HSE06 predicts that K3ScCl6 (P21/c) has a calculated band gap of 5.60 eV.
r2SCAN+rVV10 gives Sn$_3$FeTe (Pm-3m) a calculated band gap of 0.10 eV.